Computed values

Formula	Symmetry	Method	Formation energy [eV/atom]
KLiHfF6	P-31c	r2SCAN	-3.68
C36H30I2P2Pd	P-1, no. 2	r2SCAN+rVV10	0.00
Bi2MnPd3O8	P-1, no. 2	r2SCAN+U	-1.20
ordered Ba0.125Sr0.875NbO3	Pm-3m, no. 221	r2SCAN	-3.10